CdZn3S2Se2 (Amm2, No. 38) | DFT-r2SCAN | lowest optical phonon at the zone centre (negative if imaginary) 42.71 cm⁻¹ | mean electronic relative permittivity 5.971 | long-wavelength refractive index (mean over directions) 2.444
Mg2La2Ag2Si3Ge (C2, No. 5) | DFT-PBEsol | lowest optical phonon at the zone centre (negative if imaginary) 82.62 cm⁻¹
Mg2ZnN2 (I4/mmm, No. 139) | PET-OMat-S (machine-learned potential) | formation energy -0.52 eV/atom
chalcopyrite cadmium silicon arsenide (I-42d, No. 122) | r2SCAN+D3(BJ) (remark: doubtful: it includes the strain energy of another functional's geometry) | formation energy -0.19 eV/atom; vs expt.: formation enthalpy = -0.193 eV/atom
hexagonal barium bromide, [1-100] axis strained uniaxially by +1.5% | TM | energy relative to the unstrained cell 0.788 meV/atom | uniaxial stress, positive in tension 0.527 GPa
Cs2NaTaTe4 (I-42m, No. 121) | DFT-PBEsol | elastic Debye temperature 96.28 K
HfCoGe2 (P4/nmm) | PET-OMat-S (machine-learned potential) | shear modulus (Hill average) 76.54 GPa | Young's modulus (Hill average) 192.3 GPa | elastic constant C11 215.0 GPa | elastic constant C12 83.74 GPa | elastic constant C13 100.0 GPa | elastic constant C33 185.6 GPa
CaAg2Se2 (P-3m1, No. 164) | revTPSS | volume 22.8 Å³/atom